Relaxed structures from a DFT study of these cases:
- bulk polar (Pca21) Hf0.5Zr0.5O2; ordered alloy, stress-free
- bulk bcc Mo; stress-free
- a shorted capacitor of polar (Pca21) Hf0.5Zr0.5O2 (001) between Mo(110) electrodes; 8 cation planes thick, ordered alloy, bcc Mo strained to fit the film, single domain

They can include metastable forms, forms that only their symmetry keeps from distorting, and reference structures, such as a clean host or a free molecule. Many lattices were held, and may come from another functional. Learned potentials proposed many of the starting structures, and made any amorphous part.

A periodic stack of film and electrode (6 Ge, 21 Hf, 55 Mo, 96 O and 21 Zr atoms), relaxed in r2SCAN+rVV10 with its third lattice vector free:
199
Lattice="5.2453 0 0 0.0046 15.1053 0 -1.8788 -6.9617 31.3037" pbc="T T T"
Hf 5.133 4.998 0.028
O 0.822 1.568 0.588
O 3.423 5.987 0.628
O 3.419 11.032 0.654
O 0.793 11.612 0.745
O 3.504 0.973 0.794
O 0.854 6.578 0.821
O 1.45 3.946 1.061
O 4.036 8.583 1.131
O 1.398 9.061 1.149
O 4.082 3.601 1.185
O 4.037 13.615 1.171
O 1.395 14.101 1.173
Hf 0.188 2.551 2.396
Zr 2.768 4.997 2.42
Zr 2.797 10.041 2.419
Hf 0.191 12.681 2.446
Zr 2.814 -0.107 2.481
Hf 0.182 7.679 2.46
O 4.569 0.942 3.246
O 1.935 1.606 3.15
O 4.534 5.993 3.17
O 1.915 6.657 3.222
O 4.562 11.023 3.207
O 1.939 11.706 3.206
O 1.18 3.957 3.639
O 3.823 3.625 3.683
O 3.851 8.661 3.696
O 1.22 9.032 3.708
O 3.88 13.664 3.737
O 1.229 14.047 3.734
Hf -0.158 4.958 4.938
Hf -0.146 -0.088 5.008
Zr 2.482 2.602 4.954
Zr 2.475 7.655 4.986
Hf -0.152 10 4.979
Zr 2.475 12.678 5.011
O 3.344 0.908 5.713
O 0.725 1.595 5.724
O 3.349 5.946 5.68
O 0.707 6.641 5.707
O 3.35 10.985 5.717
O 0.719 11.673 5.751
O 4.064 3.59 6.219
O 1.418 3.976 6.204
O 4.057 8.634 6.247
O 1.411 9.019 6.245
O 1.41 -1.06 6.277
O 4.057 13.66 6.28
Zr 2.808 -0.067 7.536
Hf 0.185 2.623 7.491
Zr 2.806 4.97 7.485
Hf 0.186 7.655 7.499
Zr 2.803 10.002 7.522
Hf 0.189 12.693 7.539
O 1.932 1.632 8.23
O 4.569 5.967 8.219
O 1.946 6.68 8.193
O 4.566 0.946 8.273
O 4.559 11.018 8.275
O 1.935 11.701 8.264
O 3.868 3.6 8.749
O 3.869 -1.431 8.814
O 1.228 -1.049 8.815
O 1.226 3.986 8.758
O 3.871 8.64 8.783
O 1.225 9.024 8.775
Zr 2.487 2.614 10.029
Hf -0.153 4.964 10.013
Zr 2.47 7.636 10.033
Hf -0.143 9.989 10.044
Hf -0.149 -0.077 10.067
Zr 2.482 12.676 10.078
O 3.324 5.92 10.697
O 0.693 6.663 10.726
O 3.35 0.914 10.791
O 0.738 1.591 10.806
O 3.366 10.99 10.803
O 0.72 11.665 10.829
O 4.062 3.587 11.277
O 1.416 3.975 11.294
O 4.056 8.631 11.319
O 1.416 9.019 11.299
O 4.06 -1.441 11.354
O 1.412 -1.065 11.354
Hf 0.177 -2.428 12.614
Zr 2.798 -0.068 12.6
Hf 0.196 2.659 12.56
Zr 2.813 4.975 12.56
Hf 0.199 7.66 12.565
Zr 2.818 9.96 12.589
O -0.643 5.935 13.201
O 1.98 6.724 13.172
O 1.937 11.681 13.32
O -0.684 0.971 13.356
O 1.906 1.597 13.362
O -0.726 11.055 13.444
O 3.882 3.583 13.78
O 1.239 3.992 13.831
O 1.238 9.046 13.823
O 3.878 -1.4 13.883
O 1.238 -1.081 13.896
O 3.897 8.629 13.859
Zr 2.557 -2.535 15.079
Hf -0.09 0.004 15.07
Zr 2.508 2.657 15.111
Hf -0.186 5.009 15.077
Zr 2.457 7.586 15.091
Hf -0.132 9.918 15.173
O 3.16 5.735 15.536
O 0.551 6.836 15.585
O 0.712 -3.376 15.84
O 3.345 0.837 15.855
O 0.76 1.643 15.928
O 3.378 10.926 15.962
O 4.078 3.504 16.255
O 1.361 4.043 16.324
O 1.444 9.092 16.313
O 4.151 -1.428 16.403
O 1.514 -1.102 16.434
O 3.979 8.536 16.375
Ge 0.287 -2.325 17.329
Ge 2.905 -0.21 17.348
Ge 0.227 2.884 17.282
Ge 2.839 9.697 17.327
Ge 2.842 5.078 17.472
Ge 0.258 7.372 17.497
O -0.553 5.67 17.644
O 2.074 6.754 17.729
O -0.08 10.4 18.421
O 2.415 -3.162 18.483
O 0.64 0.68 18.54
O 3.132 2.195 18.452
Mo -0.298 2.241 19.628
Mo 3.375 10.427 19.64
Mo 0.619 -3.253 19.692
Mo 2.449 0.768 19.713
Mo 2.273 3.622 19.653
Mo 0.819 9.047 19.685
Mo -0.669 4.995 19.806
Mo 3.007 -1.868 19.924
Mo 0.087 -0.634 19.935
Mo 1.632 6.316 19.888
Mo 3.887 7.665 19.916
Mo 2.007 -4.003 21.945
Mo -1.265 0.197 21.946
Mo 1.112 1.53 21.942
Mo 3.478 2.874 21.903
Mo 0.622 4.226 21.907
Mo 3 5.604 21.945
Mo 0.126 7.012 21.946
Mo 2.503 8.402 21.92
Mo -0.329 9.779 21.928
Mo -0.88 -2.678 21.976
Mo 1.55 -1.246 21.972
Mo 0.616 -3.293 24.141
Mo 3.003 -1.916 24.139
Mo 2.496 0.828 24.14
Mo -0.343 2.193 24.121
Mo 2.067 3.568 24.12
Mo -0.808 4.924 24.1
Mo 1.563 6.314 24.103
Mo -1.312 7.701 24.107
Mo 1.051 9.064 24.133
Mo 3.441 -4.688 24.152
Mo 0.112 -0.545 24.153
Mo -0.349 -5.346 26.318
Mo 2.027 -4.026 26.345
Mo -0.852 -2.655 26.302
Mo 1.542 -1.256 26.336
Mo -1.289 0.175 26.349
Mo 1.082 1.529 26.327
Mo 3.45 2.873 26.343
Mo 0.593 4.232 26.264
Mo 3.013 5.625 26.274
Mo 0.143 6.978 26.281
Mo 2.506 8.372 26.319
Mo 0.219 -0.594 28.345
Mo 1.533 6.199 28.315
Mo -1.202 7.73 28.329
Mo 3.035 -1.927 28.405
Mo 2 3.651 28.417
Mo 0.55 -3.421 28.508
Mo -0.344 2.347 28.533
Mo -0.914 4.906 28.534
Mo 1.116 -6.15 28.57
Mo 3.308 -4.838 28.594
Mo 2.5 0.711 28.582
O -0.542 -1.954 29.768
O 2.254 -3.24 29.906
O 1.508 2.223 29.911
O -1.164 6.483 30.047
O -1.244 1.363 30.127
O 1.434 7.357 30.079
Zr 0.573 0.687 31.208
Hf 3.206 3.037 31.233
Zr 0.554 5.743 31.21
Hf 3.19 8.022 31.192
Zr 0.721 -4.441 31.262

A periodic stack of film and electrode (6 Ge, 21 Hf, 55 Mo, 96 O and 21 Zr atoms), relaxed in r2SCAN+rVV10 with its third lattice vector free:
199
Lattice="5.2453 0 0 0.0046 15.1053 0 -0.6514 4.0627 31.4743" pbc="T T T"
Ge 4.771 5.373 0.013
O 3.254 1.251 0.717
O 0.626 1.356 0.708
O 3.379 11.36 0.745
O 0.768 11.331 0.824
O 0.894 6.174 0.943
O 3.544 6.485 0.929
O 4.396 9.112 1.099
O 1.749 3.514 1.185
O 4.356 4.08 1.194
O 1.738 8.546 1.15
O 1.774 13.585 1.19
O 4.406 14.165 1.173
Hf 0.103 2.67 2.389
Zr 2.71 4.988 2.381
Hf 0.092 7.672 2.359
Zr 2.726 10.011 2.351
Hf 0.122 12.735 2.382
Zr 2.736 15.034 2.388
O 4.398 1.052 3.232
O 1.758 1.553 3.211
O 4.402 11.124 3.239
O 1.775 11.617 3.246
O 4.399 6.096 3.308
O 1.764 6.598 3.274
O 3.748 3.643 3.624
O 1.113 3.997 3.625
O 3.751 8.681 3.59
O 1.104 9.022 3.598
O 3.774 13.7 3.618
O 1.128 14.059 3.625
Zr 2.42 2.59 4.899
Hf 5.039 5.009 4.926
Zr 2.432 7.625 4.907
Hf 5.049 10.042 4.889
Zr 2.433 12.657 4.913
Hf 5.043 15.077 4.903
O 3.298 0.942 5.69
O 0.674 1.589 5.725
O 3.323 6.005 5.75
O 3.331 11.034 5.735
O 0.702 6.605 5.775
O 0.697 11.634 5.76
O 4.025 3.625 6.184
O 1.393 3.961 6.183
O 4.049 8.671 6.182
O 1.4 8.998 6.179
O 4.041 13.695 6.173
O 1.391 14.029 6.177
Hf 0.129 2.643 7.448
Zr 2.745 15.057 7.448
Zr 2.74 4.986 7.461
Hf 0.131 7.666 7.461
Zr 2.745 10.01 7.453
Hf 0.126 12.703 7.455
O 1.874 1.645 8.205
O 1.867 6.669 8.246
O 4.515 16.068 8.199
O 4.49 6.02 8.262
O 4.47 11.067 8.305
O 1.861 11.676 8.253
O 3.803 3.632 8.737
O 1.152 4.004 8.741
O 3.8 13.698 8.712
O 1.169 14.052 8.726
O 3.791 8.673 8.76
O 1.154 9.026 8.756
Zr 2.403 2.652 9.985
Hf 5.029 4.986 10.001
Zr 2.416 7.64 10.013
Hf -0.202 9.998 9.998
Zr 2.451 12.68 9.991
Hf -0.187 15.062 9.954
O 0.663 1.626 10.74
O 3.285 16.035 10.658
O 3.281 5.96 10.753
O 0.64 6.675 10.763
O 0.697 11.645 10.779
O 3.389 11.066 10.922
O 4.029 13.7 11.222
O 3.99 3.61 11.284
O 1.348 4.014 11.286
O 4.019 8.659 11.323
O 1.38 9.029 11.33
O 1.37 14.029 11.252
Zr 2.754 15.124 12.446
Hf 0.14 2.659 12.528
Hf 0.105 12.684 12.479
Zr 2.765 4.96 12.563
Hf 0.146 7.641 12.563
Zr 2.772 9.958 12.582
O 1.925 6.722 13.213
O 1.811 11.666 13.214
O 4.566 16.03 13.164
O 1.92 16.804 13.189
O 4.538 5.95 13.265
O 3.836 13.748 13.704
O 3.829 3.566 13.836
O 1.183 4.02 13.846
O 4.35 11.205 13.755
O 1.193 14.018 13.753
O 3.874 8.657 13.879
O 1.21 9.036 13.911
Zr 2.495 12.728 14.866
Hf -0.234 15.056 14.988
Zr 2.356 2.625 15.086
Hf -0.263 4.915 15.106
Zr 2.388 7.533 15.109
Hf -0.161 9.89 15.195
O 3.206 15.935 15.569
O 0.585 16.749 15.619
O 3.166 5.788 15.653
O 0.576 6.65 15.742
O 1.248 11.392 15.848
O 1.325 13.953 16.183
O 3.985 13.634 16.335
O 3.886 3.484 16.416
O 1.184 3.987 16.432
O 3.88 8.551 16.376
O 1.311 8.889 16.565
O 4.089 11.097 16.661
Hf 0.262 12.533 17.3
Zr 2.7 15.055 17.487
Hf 0.076 2.525 17.58
Zr 2.717 4.737 17.684
Hf 0.034 7.581 17.655
Zr 2.773 9.881 17.678
O 1.974 16.914 17.902
O 4.586 15.794 17.967
O 4.058 6.109 18.11
O 1.413 6.245 18.473
O 1.561 11.333 18.501
O 1.228 13.914 18.661
Mo 1.987 17.289 20.008
Mo 0.645 10.203 20.116
Mo 4.679 15.823 20.064
Mo 4.297 3.455 20.199
Mo 1.379 4.825 20.173
Mo 3.964 6.223 20.224
Mo 1.264 7.608 20.18
Mo 3.641 8.94 20.199
Mo 3.006 11.705 20.2
Mo -0.005 13.066 20.292
Mo 2.402 14.453 20.324
Mo 2.916 4.139 22.31
Mo 0.101 5.537 22.302
Mo 2.492 6.903 22.331
Mo 2.008 9.656 22.349
Mo 4.41 11.001 22.336
Mo 1.518 12.361 22.347
Mo 3.901 13.752 22.346
Mo 1.01 15.167 22.304
Mo 3.402 16.52 22.312
Mo 0.56 17.862 22.286
Mo -0.353 8.267 22.361
Mo 4.395 3.47 24.473
Mo 1.528 4.833 24.485
Mo 3.895 6.2 24.507
Mo 1.043 7.586 24.513
Mo 3.437 8.961 24.522
Mo 0.578 10.311 24.529
Mo 2.968 11.676 24.53
Mo 0.108 13.063 24.517
Mo 2.465 14.449 24.524
Mo -0.417 15.818 24.492
Mo 1.991 17.19 24.461
Mo 2.907 4.067 26.658
Mo 0.087 5.51 26.665
Mo 2.509 6.941 26.68
Mo -0.388 8.275 26.711
Mo 1.478 12.349 26.725
Mo 3.882 13.734 26.691
Mo 1.059 15.178 26.674
Mo 3.474 16.551 26.668
Mo 0.56 17.855 26.671
Mo 1.959 9.622 26.777
Mo 4.353 10.978 26.762
Mo 1.535 4.875 28.712
Mo 3.865 6.086 28.7
Mo 2.502 14.48 28.683
Mo 0.177 13.119 28.807
Mo 0.993 7.497 28.929
Mo 3.031 11.674 28.899
Mo -0.545 15.734 28.922
Mo 4.42 18.587 28.927
Mo 3.457 8.91 29.032
Mo 1.972 17.158 28.991
Mo 0.76 10.28 29.148
O 1.914 13.167 30.048
O 4.468 7.389 30.077
O -0.565 11.754 30.1
O 3.768 17.107 30.129
O 0.965 18.632 30.064
O 1.717 8.866 30.223
Ge 3.978 4.372 31.36
Ge 1.355 6.359 31.359
Ge 4.091 14.457 31.351
Ge 1.422 16.396 31.397
Ge 1.514 11.325 31.455
